Calculated properties

Ti–N bond cleavage in Ti(OH)3-NHTi(OH)3 (a cluster model of an oxidized titanium nitride surface) by HCl in aqueous solution (3 further explicit waters, etchant at 1 mol/L, its parts already together, a path on which the metal first binds the new group) was studied in ωB97M-V/SMD//B3LYP-D4 (remark: this method missed its lab check; the change with temperature is unreliable; rough, as its top isn't a saddle; the metal has fewer neighbors than in many solids, so may react far more easily than its film; the metal may hold too few waters; ωB97M-V's barriers on metals are below measured ones; forms with a further bridge, which can be much lower, were left out), where its activation free energy at 80 °C (largest rise from the reactants or any earlier minimum) equals 24.8 kJ mol⁻¹ and its log10 of the Eyring rate constant per bond (s⁻¹) at 80 °C and 1 M preassociated etchant equals 9.2.
the aqueous cleavage of the Ge-F bond of Ge(OH)3-F by HF (3 further explicit waters, etchant at 1 mol/L, associative path) was studied in ωB97M-V/SMD//B3LYP-D4 (remark: this method missed its lab check; the change with temperature is unreliable), where its activation free energy at 80 °C (largest rise from the reactants or any earlier minimum) equals 36.2 kJ mol⁻¹ and its log10 of the pseudo-first-order Eyring rate constant per bond in s⁻¹ at 80 °C and 1 mol/L etchant equals 7.5.
Within ωB97M-V/SMD//B3LYP-D4, aqueous H3PO4 etching of the Hf–O bond of Hf(OH)3-OZr(OH)3 (cluster model of doped/mixed HfO2) (3 further explicit waters, etchant at 1 mol/L, a path on which the metal first binds the new group) (remark: this method missed its lab check; the change with temperature is unreliable; the metal has fewer neighbors than in many solids, so may react far more easily than its film; the metal may hold too few waters; ωB97M-V's barriers on metals are below measured ones; forms with a further bridge, which can be much lower, were left out) is found to have a Δ‡G at 80 °C (greatest increase from the reactants or any preceding local minimum, counting those off the path) of 59.6 kJ mol⁻¹, a log10 of the pseudo-first-order Eyring rate constant per bond in s⁻¹ at 80 °C and 1 mol/L etchant of 4.1, a Δ‡G at 160 °C (greatest increase from the reactants or any preceding local minimum, counting those off the path) of 60.6 kJ mol⁻¹ and a log10 of the pseudo-first-order Eyring rate constant per bond in s⁻¹ at 160 °C and 1 mol/L etchant of 5.7.
HF-induced splitting of Si(OH)2F-OSiH3 (SiO2 model cluster) at its Si–O bond under aqueous conditions (2 further explicit waters, etchant at 1 mol/L, associative path) was studied in ωB97M-V/SMD//B3LYP-D4 (remark: this method missed its lab check; the change with temperature is unreliable), where its activation free energy at 80 °C (largest rise from the reactants or any earlier minimum) equals 57.1 kJ mol⁻¹ and its log10 of the pseudo-first-order Eyring rate constant per bond in s⁻¹ at 80 °C and 1 mol/L etchant equals 4.4.
Within ωB97M-V/SMD//B3LYP-D4, H3PO4-induced splitting of SiF3-OSiH3 (SiO2 model cluster) at its Si–O bond under aqueous conditions (6 further explicit waters, etchant at 1 mol/L, associative path) (remark: this method missed its lab check; the change with temperature is unreliable) is found to have an activation free energy at 80 °C (largest rise from the reactants or any earlier minimum) of 54.4 kJ mol⁻¹, a log10 of the pseudo-first-order Eyring rate constant per bond in s⁻¹ at 80 °C and 1 mol/L etchant of 4.8, an activation free energy at 160 °C (largest rise from the reactants or any earlier minimum) of 72.3 kJ mol⁻¹ and a log10 of the pseudo-first-order Eyring rate constant per bond in s⁻¹ at 160 °C and 1 mol/L etchant of 4.2.
the aqueous-phase hydrolysis of the Ge-Si linkage by water in the Ge(SiH3)(OH)F-SiH3 cluster representing SiGe (3 further explicit waters, in pure water, associative path) was studied in ωB97M-V/SMD//B3LYP-D4 (remark: this method missed its lab check; the change with temperature is unreliable; ωB97M-V's barriers for Ge and SiGe are far above those from measured etch rates), where its activation free energy at 80 °C (largest rise from the reactants or any earlier minimum) equals 167.7 kJ mol⁻¹, its decadic logarithm of the Eyring–Polanyi rate per bond in s⁻¹ at 80 °C in neat water equals -11.9, its activation free energy at 160 °C (largest rise from the reactants or any earlier minimum) equals 181.5 kJ mol⁻¹ and its decadic logarithm of the Eyring–Polanyi rate per bond in s⁻¹ at 160 °C in neat water equals -8.9.
Si–O bond cleavage in Si(OSiH3)F2-OSiH3 (a cluster model of SiO2) by F⁻ in aqueous solution (6 further explicit waters, etchant at 1 mol/L, associative path) was studied in ωB97M-V/SMD//B3LYP-D4 (remark: this method missed its lab check; the change with temperature is unreliable), where its activation free energy at 80 °C (largest rise from the reactants or any earlier minimum) equals 48.4 kJ mol⁻¹ and its log10 of the pseudo-first-order Eyring rate constant per bond in s⁻¹ at 80 °C and 1 mol/L etchant equals 5.7.
the aqueous cleavage of the Si-N bond of SiF3-NHSiH3 (a cluster model of silicon nitride) by water (helped by H2SO4) (3 further explicit waters, etchant at 1 mol/L, its parts already together, associative path) was studied in ωB97M-V/SMD//B3LYP-D4 (remark: this method missed its lab check; the change with temperature is unreliable; rough, as its top isn't a saddle; ωB97M-V's Si-N barriers are far below those from measured etch rates), where its Δ‡G at 80 °C (greatest increase from the reactants or any preceding local minimum, counting those off the path) equals 50.7 kJ mol⁻¹ and its Δ‡G at 160 °C (greatest increase from the reactants or any preceding local minimum, counting those off the path) equals 67.1 kJ mol⁻¹.